h-BN (P63/mmc), O on N's site next to a vacancy of B, at the measured lattice, charge -1, spin 1/2, about C2v symmetry, nucleus: B with 3 N at 1.44 to 1.46 Å, 3.8 Å from the atom with the most spin, mean of 2 alike by r2SCAN on HSE06 geometries -> ¹¹B quadrupolar coupling constant C_Q 3.70 MHz, spin density integrated over the atom's Voronoi cell 0.004 electrons